Crystal, Space group, Case, Method, Result
MgGeN₂, R-3m, -2% equibiaxial strain in (10-10), PET-OMat-S+D3(BJ) (machine-learned potential), mean atomic volume 9.1 Å3/atom
Bi₃Cd₄Na₂K₂As, I4mm, -, PET-OMat-S (machine-learned potential), B_0 18 GPa
intermetallic BaSrZnGa, R3m, -, DFT-HSE06, calculated band gap 0.00 eV
intermetallic CrAu₃, Pm-3m, -, DFT-r2SCAN, density of electronic states g(E) within roughly 0.2 eV on either side of the Fermi level 0.318 states/eV per atom; ⟨v_F⟩ 6.704 10⁵ m/s; spin polarisation of the electronic states near the Fermi level -13.66 %; largest local magnetic moment (spin contribution) 4.079 μ_B